DFT results

- hydroxylated monoclinic HfO2(-111), with 2.3 terminal OH and 2.3 bridging OH per nm², reaction RuCp2 → Ru(C5H5)* + C5H5* (RuCp2 = bis(cyclopentadienyl)ruthenium), 1.31 nm² cell, gas at 10 Pa: transition-state theory on rev-vdW-DF2//r²SCAN+rVV10 (remark: this method missed its lab check on sticking probabilities; the adsorbed and transition states count from slightly different forms of the surface; the product can fall back, so it assumes a further step that takes 1 s; with estimated vibrations) base-10 logarithm of the per-site net rate in s⁻¹ at 150 °C, assuming no competing reactions -24.7, base-10 logarithm of the per-site net rate in s⁻¹ at 250 °C, assuming no competing reactions -22.5, base-10 logarithm of the per-site net rate in s⁻¹ at 350 °C, assuming no competing reactions -20.9, base-10 logarithm of the per-site net rate in s⁻¹ at 450 °C, assuming no competing reactions -19.8
- bare TiN(100), tricarbonyl(trimethylenemethane)ruthenium adsorbed on a full inhibitor layer of (dimethylamino)dimethyl(octyl)silane (bound by SiMe2(nOct)(NMe2) → SiC12H28N* + ½ H2; 1.1 per nm²), less one molecule per cell,, 1.78 nm² cell: transition-state theory on optB88-vdW//r²SCAN+rVV10 (remark: not checked against measurements; its electronic state is in doubt; with estimated vibrations) Arrhenius activation energy for molecular desorption (250 °C) 1.52 eV, 150 °C rate constant for desorption as the intact molecule, as log10(k/s⁻¹) 1.5, 250 °C rate constant for desorption as the intact molecule, as log10(k/s⁻¹) 5.0, 350 °C rate constant for desorption as the intact molecule, as log10(k/s⁻¹) 7.3
- OH-terminated amorphous SiO2 (4.1 OH nm⁻²), reaction C10H23Si* + H2O → C10H24OSi + H* at a full inhibitor layer of (dimethylamino)dimethyl(octyl)silane (bound by SiMe2(nOct)(NMe2) + H* → SiC10H23* + C2H7N; 2.8 per nm²), cell footprint 1.45 nm², gas pressure set to 10 Pa: transition-state theory on optB88-vdW//r²SCAN+rVV10 (remark: r2SCAN+rVV10 missed its lab check on layers' densities and losses; one patch of a glass that a learned potential made; the reference surface relaxed to a lower form; the slab has a lower form) base-10 logarithm of the per-site net rate in s⁻¹ at 150 °C, assuming no competing reactions -10.2, base-10 logarithm of the per-site net rate in s⁻¹ at 250 °C, assuming no competing reactions -7.8, base-10 logarithm of the per-site net rate in s⁻¹ at 350 °C, assuming no competing reactions -6.6, base-10 logarithm of the per-site net rate in s⁻¹ at 450 °C, assuming no competing reactions -5.7